First-principles data

Q: What does RPBE on rescaled rev-vdW-DF2 geometries give for subsurface interstitial H under the Si-terminated PtSi(011) surface (axes b < a < c, 1.3 H atoms/nm², most stable site up to 2.37 Å deep) (remark: the same calculation in rev-vdW-DF2 missed its lab check on pure metals; a host atom moved far off its site)?
A: The incorporation energy of H with μ_H = ½ E(H$_{2}$) (gas-phase molecule, negative if exothermic) is 0.99 eV.

Q: What does r²SCAN give for Ge on Si's site in diamond cubic Si [Fd-3m] (neutral)?
A: The Ge off-centering distance d$_{off}$ is 0.00 Å.

Task: estimate the LAK + Landauer transport result for the Σ67 (972)[-111] symmetric tilt grain boundary in bcc Mo (remark: the same calculation in r2SCAN missed its lab check).
Answer: RA 0.811 fΩ m², mean electron reflection probability 47.9 % and specific Landauer conductance (per unit area) 0.5905 ×10¹⁵ S/m²

Q: What does LAK + defect scattering theory give for C on Si's site in HfSi2 [Cmcm] (the 4c Si site whose nearest neighbor is Si at 2.39 Å) (remark: not checked against measurements)?
A: The orientationally averaged specific residual resistivity (dilute limit) is 9.34 μΩ cm per at.%.

Task: estimate the RPBE on rescaled rev-vdW-DF2 geometries result for Si in place of one Mo atom 1.5 Å below the Si-terminated Mo3Si(110) surface (Si relaxes off the site) (remark: the same calculation in rev-vdW-DF2 missed its lab check on pure metals).
Answer: reaction energy ΔE for host + Si(s) → Si-substituted host + Mo(s) 0.44 eV and ΔE$_{seg}$ (this site minus the equivalent site at 4.1 Å depth) -0.57 eV

Q: What does HSE give for Si on the Al site (SiAl) in ordered In$_{0.125}$Al$_{0.875}$N [Cm] (chemically ordered alloy, 4b site, 4 N neighbors, mean bond length 1.89 Å) (remark: this method missed its lab check)?
A: The highest stable charge state is 1 e and the minimum stable charge state is 0.00 e.

Task: estimate the ωB97X-D3(BJ) result for gaseous TaF4(OH)⁺ (doublet, cation of: tetrafluoro(hydroxo)tantalum).
Answer: Hirshfeld atomic charge of Ta 1.20 e, least positive fluorine partial atomic charge (Hirshfeld) -0.13 e, maximum Hirshfeld atomic charge q$_{max}$(F) -0.11 e, Hirshfeld charge on the OH ligand 0.29 e, Hirshfeld spin population ρ$_{spin}$(Ta) 0.01 and lowest Hirshfeld spin population (N$_{α}$ − N$_{β}$) on one F atom 0.00

Task: estimate the rev-vdW-DF2 with spin-orbit coupling result for a 5-layer stack of MoS2 in AbA BcB AbA BcB AbA stacking (sites lettered from the bottom, anions in capitals) (remark: not checked against measurements).
Answer: zone-center VBM energy with the top-side vacuum level set to zero -5.487 eV, fraction of the VBM probability density in layer 1 from the bottom 6 %, fraction of the VBM probability density in layer 2 from the bottom 27 %, fraction of the VBM probability density in layer 3 from the bottom 35 %, fraction of the VBM probability density in layer 4 from the bottom 27 % and fraction of the VBM probability density in layer 5 from the bottom 6 %

Q: What does r²SCAN with HSE06 band edges give for P on the Ga site (PGa) in zinc-blende GaAs (under the most favourable growth conditions for the dopant, Δμ_P = -0.14 eV and Δμ_Ga = -0.9 eV relative to the elemental phases) (remark: not checked against measurements)?
A: The formation energy at the VBM for charge state +2 is 0.73 eV, the formation energy at the VBM for charge state +1 is 1.27 eV, the formation energy at the VBM for charge state 0 is 2.17 eV, the formation energy at the VBM for charge state -1 is 3.64 eV, the formation energy at the VBM for charge state -2 is 5.60 eV and the defect formation energy at mid-gap is 1.95 eV.

Task: estimate the GGA-PBEsol result for LaPd$_{2}$Si$_{2}$ [I4/mmm] (remark: not checked against measurements).
Answer: electron-phonon interaction constant lambda 0.421, λ$_{tr}$ (∥ a) 0.516, transport electron-phonon coupling constant λ$_{tr}$ along c 0.388 and logarithmic mean phonon energy, ω$_{log}$ 14.6 meV

Q: What does r²SCAN give for a Ga atom (bonded to 4 O at 1.81 to 1.91 Å) in amorphous Ga-Zn-O with Ga:Zn = 1:1 (pristine structure from quench run 1) (remark: such values missed their lab check; a learned potential made the glass)?
A: The ⁷¹Ga QCC (C_Q) is 20.1 MHz and the quadrupole asymmetry parameter η is 0.69.

Q: What does r²SCAN give for Ir at an Cu site in a-Cu$_{50}$Ta$_{50}$ (site-averaged) (remark: not checked against measurements; a learned potential made the glass; only 2 sites gave a value)?
A: The formation energy of the substitutional atom, bulk Ir and Cu references is -1.37 eV.

Q: What does RPBE give for the C–vacancy complex in Ni [Fm$\bar{3}$m] (FM, C coordinated by 6 Ni) (remark: not checked against measurements)?
A: The vacancy trapping energy of interstitial carbon neglecting zero-point energy (positive when trapping is favorable) is 0.12 eV and the E$_{b}$ of interstitial C to the vacancy (with ZPE, E$_{b}$ > 0 for attraction) is 0.12 eV.

Q: What does RPBE//rev-vdW-DF2 give for SiH$_{2}$I(ads) → SiHI(ads) + H(ads) on Si-terminated CoSi$_{2}$(111) (remark: not checked against measurements)?
A: The reaction energy with each species adsorbed separately is -0.34 eV.

Q: What does GGA-PBEsol give for W_5 on bare β-Mo$_{2}$N-type tetragonal W$_{2}$N(001) (most favorable adsorption geometry found, cluster unreacted with the surface) (remark: the same calculation in r2SCAN+rVV10 missed its lab check; rests on an intact structure that is metastable against reacting with the surface; the surface is metastable, as it has a lower form)?
A: The per-atom dissociation energy of the supported cluster into isolated adatoms is 0.90 eV, the reaction energy for cluster(N) → cluster(N−1) + isolated adatom, all adsorbed is 1.35 eV, the energy per metal atom referenced to the bulk phase of the metal is 1.58 eV, the E$_{b}$/n relative to isolated gas-phase atoms (positive = bound) is 7.56 eV and the reaction energy for dissociation into adsorbed fragments of 3 and 2 atoms is 2.06 eV.

Task: estimate the B2GP-PLYP-D3(BJ)//ωB97X-D3(BJ) result for gaseous GeHMe2Cl (name: chlorodimethylgermane) (remark: not checked against measurements; the ion is at best metastable).
Answer: anion VDE 2.04 eV

Q: What does r²SCAN+rVV10 give for the reaction O-[C3H9Si]* + Hf(NMe2)4 → O-Hf(NMe2)3* + [C3H9Si]NMe2 (Hf(NMe2)4 = tetrakis(dimethylamido)hafnium) at a full inhibitor layer of (diethylamino)trimethylsilane (bound by SiMe3(NEt2) + H* → SiC3H9* + C4H11N; 2.5 per nm²), less one molecule per cell, on amorphous HfO$_{2}$ surface bearing 6.7 OH groups per nm² (1.19 nm² of surface per supercell) (remark: an unconfirmed saddle; one patch of a glass that a learned potential made; other bonds change too)?
A: The r‡(Si–N) for the reacting atoms is 2.36 Å, the r‡(Hf–O) for the reacting atoms is 2.22 Å, the r‡(Si–O) for the reacting atoms is 1.81 Å and the r‡(Hf–N) for the reacting atoms is 2.11 Å.

Task: estimate the transition-state theory on r²SCAN+rVV10 result for bis(dimethylamino)dimethylsilane adsorbed on disordered RuO2 layer on Ru(0001), with 3.8 OH per nm² (a model of ruthenium's native oxide) (1.57 nm² cell) (remark: not checked against measurements; includes a change of the surface's moments; includes a rearrangement of the surface; one patch of a glass that a learned potential made).
Answer: Arrhenius E$_{des}$ for intact molecular desorption at 250 °C 1.48 eV, log10(ν$_{des}$ / s⁻¹) for desorption of the intact molecule at 250 °C 20.2, log10 k$_{des}$ (k$_{des}$ in s⁻¹) for desorption of the intact molecule at 150 °C 2.5, log10 k$_{des}$ (k$_{des}$ in s⁻¹) for desorption of the intact molecule at 250 °C 5.9, log10 k$_{des}$ (k$_{des}$ in s⁻¹) for desorption of the intact molecule at 350 °C 8.2 and log10 k$_{des}$ (k$_{des}$ in s⁻¹) for desorption of the intact molecule at 450 °C 9.8

Task: estimate the ωB97X-D3(BJ) result for gaseous SbH2(NHMe)⁻ (doublet, anion of: dihydrido(methylamido)antimony) (remark: the ion is at best metastable).
Answer: highest Hirshfeld spin population on one terminal hydrogen atom bound to the central antimony 0.10 and Hirshfeld spin population on the methylamido ligand 0.27

Task: estimate the r²SCAN ΔSCF on HSE06 geometries result for an O atom (bonded to 2 Si at 1.62 to 1.64 Å with an angle of 132°; 3.9 Å from the defect's centre; 1.7 Å into the Si from the interface) at a regular Si-Si bond with added H (charge -1; 0.5 Å into the Si from the interface) in a stack of (001)Si/SiO$_{2}$ structure (model no. 3) (remark: atoms' shifts narrowly missed their lab check; one small model of the interface; the passivant doesn't stay bonded at the defect; the named bond stays whole, and another breaks).
Answer: ΔE$_{B}$(O 1s) relative to the same atom in the defect-free system -0.29 eV

Q: What does scalar-relativistic r²SCAN give for the manganese–thallium neutral-atom pair in isolation (spin treatment: unrestricted, state: lowest found)?
A: The 2M_S at R = 0.3 Å is 2, the 2M_S at R = 0.35 Å is 0.00, the 2M_S at R = 0.4 Å is 0.00, the 2M_S at R = 0.45 Å is 0.00, the 2M_S at R = 0.6 Å is 0.00 and the 2M_S at R = 0.7 Å is 0.00.

Task: estimate the r²SCAN on PBEsol geometries result for anti-site disordering in AuAl [P2$_{1}$/m] (long-range order parameter S = 0.76, with 1 fully ordered and 0 fully disordered) (remark: the perfect host distorts too; a cell changed shape, which a film might not allow).
Answer: rough proportion of the projected density of states (PDOS) at the Fermi energy due to aluminum 26 % and rough proportion of the projected density of states (PDOS) at the Fermi energy due to gold 74 %

Task: estimate the PBE0-D3(BJ)/SMD//B3LYP-D4 result for Ga-As bond breaking by H$_{3}$PO$_{4}$(aq) in GaAs modeled as a Ga(OH)$_{2}$(H$_{2}$O)-AsH$_{2}$ cluster (2 additional explicit water molecules, 1 M etchant, pathway in which the metal first binds the incoming group) (remark: this method missed its lab check; the change with temperature is unreliable; the metal has fewer neighbors than in many solids, so may react far more easily than its film; the metal may hold too few waters; ωB97M-V's barriers on metals are below measured ones).
Answer: log₁₀(k$_{TST}$/s⁻¹) per bond (80 °C, [etchant] = 1 M) 4.3 and log₁₀(k$_{TST}$/s⁻¹) per bond (160 °C, [etchant] = 1 M) 6.0

Task: estimate the PBEsol ΔSCF on r²SCAN+rVV10 geometries result for a Mo atom (bonded to 6 F) of intact adsorbed MoF6 on pristine NiSi(010) in the Pnma setting with b as the smallest lattice parameter (adsorbed at a surface density of 0.89 × 10¹⁴ per cm²) (remark: its lab check passed, but had no case like this; the thin slab distorts; the surface is metastable, as it has a lower form; partly dissociated, with a bond stretched by over 18%; its calibration, in a metal, may not carry over; at best metastable, as a reacted form is lower; about the mean of a spin-split line; less sure for a transition metal in a compound).
Answer: Mo 3d5/2 XPS peak position on a Fermi-referenced binding-energy scale calibrated with one measured line 229.73 eV